DFT (r2SCAN) run on ZnSnSb2 [I-42d], (110) surface, 4.4 Å film finished: calculated band gap = 0.67 eV; vs expt.: bulk ZnSnSb2 (chalcopyrite, I-42d): band gap = 0.4 eV
HSE06@PBE run on MgCdTe2 [P3m1, no. 156], (11-20) surface, 7.0 Å thick film finished: ionization energy = 6.09 eV
PBE+D3(BJ) run on InGaPAs [R3m, no. 160], neutral antisite In on the As sublattice (In(As)), biaxially strained by -0.75% in the (0001) plane (ordered-cell indices), supercell of 28 atoms, chemical potentials of the pure elements (remark: doubtful: it includes the strain energy of another functional's geometry) finished: formation energy = 2.34 eV
DFT (LDA) run on SnGe7Se5TeS2 [Pm] (remark: doubtful: it includes the strain energy of another functional's geometry) finished: energy of mixing from SnGe7Se5Te3 and SnGe7Se5S3 in the Pm structure = 2.343 meV/atom
PET-OMat-S+D3(BJ) (machine-learned potential) run on Mo2S3Te [P3m1, no. 156], Bi atom occupying a Te lattice site (Bi(Te)), 1 in every 4 substituted finished: substitution energy = 0.81 eV
DFT (PBE) run on Hf4CN3 [Pm-3m, no. 221] (remark: doubtful) finished: energy of mixing from HfC and HfN in the Fm-3m structure = -45.77 meV/atom
DFT (PBEsol) run on FeNbO4 [F222], Mg substituting for Fe, 1 in 6 finished: net spin moment of the cell = 4 μB, largest spin moment on one atom = 3.702 μB
DFT (r2SCAN) run on IrWO5 [Pm, no. 6] finished: density of states within about 0.4 eV of the Fermi level = 0.246 states/eV per atom
HSE06@PBE run on BiSbTe3 [P2/m, no. 10], atomically thin sheet, 2-layer slab finished: calculated band gap = 0.69 eV
PET-OMat-S+D3(BJ) (machine-learned potential) run on Sr2TiSnO6 [I4/m, no. 87] finished: volume = 12.7 Å³/atom
DFT (LDA) run on Si3CGe2 [I-4m2, no. 119], (100) surface, 3.6 Å thick film finished: ionization energy = 4.40 eV
DFT (PBE) run on Cd3SSeTe [Imm2, no. 44], (010) surface, 8.8 Å thick film finished: electron affinity = 4.26 eV
MACE-MPA-0 (machine-learned potential) run on Li12Cl9I2Br [C2/m] finished: bulk modulus = 28 GPa
DFT (LDA) run on CdPbSTe [R3m, no. 160], (11-20) surface, 6.3 Å thick film finished: ionization energy = 5.18 eV
vdW-DF-cx run on InGaBi2 [P-4m2, no. 115], (001) surface, 4.8 Å thick film (remark: doubtful: it includes the strain energy of another functional's geometry) finished: surface energy = 0.44 J/m2
DFT (PBEsol) run on AuCu [Pmmn] (remark: doubtful) finished: lattice constant a = 2.822 Å, lattice constant c = 5.784 Å
WC run on ω-Ti, (10-10) surface, 18.5 Å thick film (remark: doubtful: it includes the strain energy of another functional's geometry) finished: surface energy = 2.54 J/m2; vs expt.: Ti (P63/mmc): mean surface energy = 1.7 J/m²
DFT (LDA) run on K4BePAs [R3m, no. 160], (11-20) surface, 11.3 Å thick film finished: electron affinity = 1.86 eV
EAM (force field) run on W2Mo [P-3m1, no. 164], (10-10) surface, 15.4 Å thick film finished: surface energy = 2.99 J/m2
DFT (PBEsol) run on Ni3Fe [I4/mmm, no. 139], (100) surface, 7.0 Å thick film finished: surface energy = 2.73 J/m2
HSE06@PBE run on hexagonal diamond Si [P63/mmc, no. 194], (11-20) surface, 5.7 Å slab, dangling bonds saturated with H finished: calculated smallest direct gap = 3.070 eV; vs expt.: bulk Si (Fd-3m): smallest direct gap = 3.48 eV
HSE06@PBE run on scheelite-type BaWO4 [I41/a, no. 88], (001) surface, 6.5 Å thick film finished: calculated smallest direct gap = 6.381 eV
DFT (r2SCAN) run on SnGe6Si3 [R3m, no. 160], neutral antisite Sn on the Ge sublattice (Sn(Ge)) (site 6 of 6), 30 atoms per supercell finished: density of states within about 0.4 eV of the Fermi level = 0.046 states/eV per atom
rev-vdW-DF2 run on TaS2, neutral Ta vacancy (V(Ta)) in a sheet, Ta-rich case, periodic cell with 36 atoms (remark: doubtful: it includes the strain energy of another functional's geometry) finished: formation energy = 3.35 eV